{"formula": "the gas-phase reaction Ru(Me-amd)2(CO)2 + H2 → RuH(Me-amd)(CO)2 + HMe-amd", "case": "Me-amd: N,N'-dimethylacetamidinato", "xc": "PBE0-D3(BJ)", "remark": "not checked against measurements; oxidative addition wasn't searched", "apparent enthalpy barrier of the single step at 298 K, relative to infinitely separated reactants [kJ/mol]": 92.6, "ΔS‡ (298 K, 1 bar), one step, relative to separated reactants [J/(mol K)]": -121}
{"formula": "gas-phase reaction ZnH(OMe) → Zn + MeOH", "xc": "r²SCAN-D4//PBE0-D3(BJ)", "remark": "not checked against measurements", "enthalpy of activation at 298 K (one step) [kJ/mol]": 241.6}
{"formula": "addition MoOCl4(g) + N2H4(g) → Mo(NH2NH)(OH)Cl4(g)", "xc": "ωB97M-V//ωB97X-D3(BJ)", "remark": "not checked against measurements", "enthalpy of activation at 298 K (singlet pathway, from separated reactants) [kJ/mol]": 41.2}
{"formula": "the gas-phase reaction Ga(NEtMe)3 + NH3 → Ga(NH2)(NEtMe)2 + HNEtMe", "xc": "ωB97M(2)//PBE0-D3(BJ)", "remark": "not checked against measurements; the saddle lies below the separated products; the reactants first form a complex; the barrier from the reactants' complex may be much higher", "apparent enthalpy barrier of the single step at 298 K, relative to infinitely separated reactants [kJ/mol]": -5.3}